Simulation summary

formula, space group, case, functional, remark, result, experiment
VFeBi, "F-43m, no. 216", -, DFT (PBEsol), without LO-TO splitting, maximum zone-center phonon frequency (no LO-TO splitting) 256 1/cm, -
marcasite ruthenium diphosphide, -, -, HSE06 hybrid DFT, -, calculated band gap 1.09 eV, "optical gap = 0.8 eV (single crystal, 298 K, contains 0.85 wt% Sn from flux, optical absorption edge)"
TaTiAl2, "I4/mmm, no. 139", -, DFT (PBE), -, average volume per atom 16.4 Å3/atom, -
YSc2In2N5, "R3m, no. 160", +1.6% biaxial strain parallel to (0001), PET-OMat-S (machine-learned potential), -, average volume per atom 13.1 Å3/atom, -
W2S3Se, -, "freestanding sheet, uniaxially strained in-plane by +0.5%, normal to a shortest lattice vector", DFT (PBEsol), -, lateral strain ε_lat (in-plane) -0.096 %, -
Ag9InSn2, P2, -, DFT (PBEsol), -, "theoretical density 10.12 g/cm3; length of lattice vector a 5.690 Å; unit-cell parameter b 5.086 Å; lattice parameter c 7.557 Å; ∠(a, c) of the conventional cell 97.17 degrees; average Ag-site bond length (12 nearest neighbors) 2.944 Å", -
Sn3N2P2, Pm, -, DFT (PBE), -, "theoretical density 5.088 g/cm3; avg. NN distance rNN 2.230 Å; length of lattice vector a 7.906 Å; unit-cell parameter b 3.629 Å; lattice parameter c 10.49 Å; ∠(a, c) of the conventional cell 104.8 degrees", -
LaYSc2O6, R32, at 4 GPa, DFT (PBE), -, calculated lowest direct band-gap energy E_dir 3.954 eV, -
TaSi3C3Sn, "P3m1, no. 156", -, DFT (PBEsol), -, ΔEf 0.39 eV atom⁻¹, -
Co4SnP, "P-6m2, no. 187", -, SevenNet-0 (machine-learned potential), -, lowest optical phonon frequency at Γ (imaginary shown as negative) -140.2 1/cm, -
CuBaH3, Pm-3m, -, SevenNet-0 (machine-learned potential), -, lowest optical phonon frequency at Γ (imaginary shown as negative) -718.4 1/cm, -
Ga2AlPAs2, "I-4m2, no. 119", -, DFT (PBE), -, elastic stiffness constant C13 47.36 GPa; elastic stiffness constant C33 109.0 GPa; elastic stiffness constant C44 54.48 GPa; Voigt-Reuss-Hill Poisson ratio ν_VRH 0.236; estimated Vickers hardness (empirical correlation) 6.558 GPa; longitudinal sound velocity vl (polycrystalline) 5.447 km s⁻¹, -
2H-niobium(IV) sulfide, "P63/mmc, no. 194", at 2 GPa, PBE+D3(BJ), -, lowest optical phonon frequency at Γ (imaginary shown as negative) 22.21 1/cm, -
GeSi3, "P-6m2, no. 187", +0.75% biaxial strain parallel to (11-20), PET-OMAD-S (machine-learned potential), -, ΔE vs. the undeformed cell 1.312 meV/atom; mean in-plane stress σ∥ (positive = tensile) 1.332 GPa, -
Ti2NbWCo8, "Pmm2, no. 25", +2% biaxial strain parallel to (010), DFT (PBEsol), -, length of lattice vector a 4.735 Å; unit-cell parameter b 4.576 Å; lattice parameter c 6.702 Å; theoretical density 9.650 g/cm3; avg. NN distance rNN 2.441 Å; shortest bond length from W to its first coordination sphere 2.701 Å, -
dibismuth triselenide, -, freestanding sheet, DFT-LDA, -, ionization energy 6.09 eV, -
SnGe3C4, P3m1, -, DFT (PBEsol), -, ΔEf 0.52 eV atom⁻¹, -
K2TiMoO6, "P4/mmm, no. 123", at 5 GPa, PET-OMat-S (machine-learned potential), -, average volume per atom 12.0 Å3/atom, -
AlBNAs, "R3m, no. 160", -, HSE06@PBE, -, calculated lowest direct band-gap energy E_dir 1.400 eV, -
Cu6SbAsS8, "Pm, no. 6", -1.2% biaxial strain parallel to (100), DFT (PBE), -, DOS within ~0.4 eV of EF 0.292 states/eV per atom; ΔE vs. the undeformed cell 2.633 meV/atom; mean in-plane stress σ∥ (positive = tensile) -1.724 GPa, -
HfVB2, Pmn21, -, r2SCAN meta-GGA, -, average volume per atom 10.9 Å3/atom, -
Ni2GeSi, "P21/m, no. 11", -2.4% biaxial strain parallel to (001), DFT (PBEsol), -, length of lattice vector a 5.103 Å; unit-cell parameter b 3.290 Å; lattice parameter c 5.818 Å; theoretical density 7.416 g/cm3; avg. NN distance rNN 2.276 Å; shortest bond length from Si to its first coordination sphere 2.247 Å, -
Mg3Zn5Te8, "Pm, no. 6", -, DFT (PBE), -, hole effective mass mh* harmonically averaged over directions 0.352 m₀, -
Cr2AlSn2, Cmce, -, DFT (PBE), -, length of lattice vector a 5.640 Å; unit-cell parameter b 18.47 Å; lattice parameter c 6.729 Å, -
LuPd4P2, "P42/mnm, no. 136", -, DFT (PBEsol), -, average volume per atom 15.4 Å3/atom, -
LiCrS2, "C2/m, no. 12", "uniaxial [001] strain of +1%, laterally clamped", DFT (PBEsol), -, avg. NN distance rNN 2.424 Å; shortest bond length from Li to its first coordination sphere 2.554 Å; maximum first-shell Li–neighbour separation r_max 2.582 Å, -
LiLaAg2, "P4/mmm, no. 123", -, DFT (PBEsol), -, lowest optical phonon frequency at Γ (imaginary shown as negative) -40.87 1/cm, -
B2 PdCu, -, -, rVV10, doubtful, DOS within ~0.2 eV of EF 0.682 states/eV per atom, -
spinel MgTi2O4, -, -0.8% biaxial strain parallel to (001), PET-OMat-S (machine-learned potential), -, ΔE vs. the undeformed cell 0.935 meV/atom; mean in-plane stress σ∥ (positive = tensile) -1.541 GPa, -
Pd2IrPtGe4, "Pm, no. 6", -, MACE-MPA-0 (machine-learned potential), -, arithmetic mean of the Voigt and Reuss shear moduli 48.31 GPa; modulus of elasticity (Hill average) 129.7 GPa; Voigt-Reuss-Hill Poisson ratio ν_VRH 0.343; longitudinal sound velocity vl (polycrystalline) 4.231 km s⁻¹; shear sound speed (polycrystalline) 2.070 km s⁻¹; ΘD (elastic) 272.5 K, -
TiMo2N3, "P-6m2, no. 187", -, r2SCAN meta-GGA, -, ΔEf -0.89 eV atom⁻¹, -
In2PAs, "Pmm2, no. 25", -, GFN1-xTB (tight binding), -, average volume per atom 27.2 Å3/atom, -